| crystal | symmetry | functional | volume [Å³/atom] |
|---|---|---|---|
| Li3BaReN3 | No. 148 | r²SCAN | 12.8 |
| Ba2CoTaO6 | No. 71 | r²SCAN+U | 13.2 |